{"formula": "Ge2SnTiO6", "sg": "#38", "xc": "GGA-PBE", "ρ_calc [g cm⁻³]": 5.070, "⟨dNN⟩ [Å]": 1.921, "lattice parameter a [Å]": 7.752, "lattice constant b [Å]": 5.717, "unit cell dimension c [Å]": 6.027, "mean Ge-site bond distance (CN = 5) [Å]": 2.319}
{"formula": "Sc2Ge3Te6", "sg": "#160", "case": "+2% biaxial strain in the (0001) plane", "xc": "DFT-LDA", "density of states within about 0.4 eV of the Fermi energy [states/eV per atom]": 0.265, "energy difference ΔE with respect to the unstrained lattice [meV per atom]": 5.844, "average of the two in-plane principal stresses (tension taken as positive) [GPa]": 1.685}
{"formula": "HfSnSe2S2", "case": "sheet, +0.8% uniaxial strain in its plane, at right angles to a shortest lattice vector", "xc": "HSE", "computed electronic band gap [eV]": 0.25}
{"formula": "Al4B4N7Sb", "sg": "#25", "xc": "DFT-LDA", "remark": "doubtful: it includes the strain energy of another functional's geometry", "ΔHf [eV/atom]": -0.60}
{"formula": "NaBiZr2O6", "sg": "#146", "case": "at 4 GPa", "xc": "MACE-MPA-0 (machine-learned potential)", "V/N [Å^3/atom]": 13.8}
{"formula": "Ti2NbCN2", "sg": "#164", "xc": "GGA-PBEsol", "lattice parameter a [Å]": 3.025, "unit cell dimension c [Å]": 7.501, "ρ_calc [g cm⁻³]": 6.386, "⟨dNN⟩ [Å]": 2.138, "d_min(C–first shell) [Å]": 2.132, "maximum first-shell bond length around carbon [Å]": 2.132}
{"formula": "HfTi3Si2Ge2", "sg": "#6", "case": "-1% uniaxial strain along [100]", "xc": "r²SCAN", "computed electronic band gap [eV]": 0.00}
{"formula": "bismuth manganite", "sg": "#160", "xc": "GGA-PBE", "V/N [Å^3/atom]": 13.0}
{"formula": "Si3Ge5", "sg": "P3m1", "xc": "HSE", "computed electronic band gap [eV]": 0.93}
{"formula": "IrNiSi4", "sg": "#123", "xc": "GGA-PBEsol", "compression modulus [GPa]": 181}
{"formula": "In3Al4P3As4", "sg": "#160", "case": "+1.6% uniaxial strain along [0001]", "xc": "r²SCAN", "energy difference ΔE with respect to the unstrained lattice [meV per atom]": 2.441, "longitudinal stress in uniaxial tension (+) or compression (−) [GPa]": 2.034}
{"formula": "Mg2SO", "sg": "#123", "case": "+1% biaxial strain in the (001) plane, other dimensions held", "xc": "HSE06@PBE", "computed minimum direct band gap [eV]": 4.515}